compound & space group & system & theory & result \\
\hline
Mg$_{23}$Y$_6$ & Fm$\bar{3}$m, no. 225 & - & DFT-r2SCAN & density 2.52 g/cm³; energy above competing phases 13 meV/atom; cohesive energy 2.28 eV/atom; states at Fermi level 0.59 per eV per atom \\
Cd$_5$Te$_4$Se & P3m1, no. 156 & Sb dopant on a Te site & r2SCAN+rVV10, against HSE06's band edges & defect's deepest level, from the nearer band edge 0.57 eV; defect's acceptor level, above the valence-band top 0.60 eV; defect's classical barrier to capture 0.23 eV; peak energy of the acceptor's emission 0.40 eV \\
Al$_2$ZnRh & Fm$\bar{3}$m, no. 225 & - & DFT-r2SCAN & volume 13.8 Å³/atom \\
K3BiO & Cm & - & r2SCAN+rVV10 & net magnetic moment 0.00 μB/atom \\
ThPr$_2$S$_5$ & Pnma, no. 62 & - & r2SCAN+rVV10 & bulk modulus 78 GPa \\
CsZr$_6$C$_4$Bi$_3$ & R$\bar{3}$m, no. 166 & - & DFT-r2SCAN & shear modulus 36 GPa; Young's modulus 90 GPa \\
In$_4$Pd$_5$Ti (151) & Cmmm, no. 65 & - & DFT-r2SCAN & work function 4.45 eV \\
In$_6$Sc$_9$NaK$_2$Se$_{18}$ & Cmcm, no. 63 & - & r2SCAN+rVV10 & bulk modulus 47 GPa \\
Ga$_3$InZrHf$_9$C$_6$Sb & P3m1, no. 156 & - & DFT-r2SCAN & flatness of the equilibrium shape 5.63; share of the equilibrium shape on its main form of face 75 %; mean surface energy of the equilibrium shape 0.66 J/m²; formation energy of a 5 nm particle -0.690 eV per atom; sphericity of the equilibrium shape 0.57 \\
ZnZrSi (101) & Pnma, no. 62 & - & DFT-r2SCAN & surface energy 1.55 J/m2 \\
ZrYb$_4$N$_4$ (0001) & R$\bar{3}$m, no. 166 & - & DFT-r2SCAN & work function 3.70 eV \\
Ga$_6$MoTi & Cmmm, no. 65 & - & DFT-r2SCAN & bulk modulus 133 GPa \\